Computed values

formula	system	functional	remark	interfacial O–Fe contact density (O in the film, Fe in the electrode) [per nm²]	shortest O(film)–Fe(electrode) distance [angstrom]	average O(film)–Fe(electrode) bond length [angstrom]	interfacial Ti–Fe contact density (Ti in the film, Fe in the electrode) [per nm²]	shortest Ti(film)–Fe(electrode) distance [angstrom]	average Ti(film)–Fe(electrode) bond length [angstrom]
tetragonal (P4mm) BaTiO$_3$(001) sandwiched between short-circuited Fe(001) electrodes	16 cation planes thick, ending in TiO2 below and BaO above, bcc Fe strained to fit the film, abrupt single-domain model, polarized away from the top interface, reached by spontaneous reversal from the opposite polarity, at the interface that the polarization points toward	r²SCAN+rVV10	not checked against measurements	12.7	1.93	1.93	31.8	2.73	2.85